According to hybrid DFT (HSE06), a TaN(001)/a-HfO2/TaN(001) stack with 4.8 additional O atoms per nm² (interface (2)) (remark: one small model of the interface; this method failed its lab check on electron barriers) has a hole barrier from the Fermi level to the oxide's VBM of 4.04 eV.
According to DFT (r2SCAN), a stack of orthorhombic Hf0.5Zr0.5O2 between TiN(111) electrodes (interface (1)) (remark: one small model of the interface; the same calculation in HSE06 failed its lab check on electron barriers) has a hole barrier from the Fermi level to the oxide's VBM of 3.97 eV.